With r2SCAN on r2SCAN+rVV10 geometries, we obtain for a surface O atom (bonded to Hf, and to Sb of the adsorbate; accepting an H bond from O; level with the adsorbate-free surface's top heavy atom) beside the adsorbed product of the step O-H* + Sb(NMe2)3 → O-Sb(NMe2)2* + HNMe2 on hydroxyl-covered monoclinic HfO2(-111) with OH densities of 2.3 nm⁻² (terminal) and 2.3 nm⁻² (bridging) (at a coverage of 0.76/nm²) (remark: the product may have lower forms; less sure, as electrons probably drifted into a level that the hole pulls down) a Bader charge of O (with the core hole, counting its charge) of -0.77 e.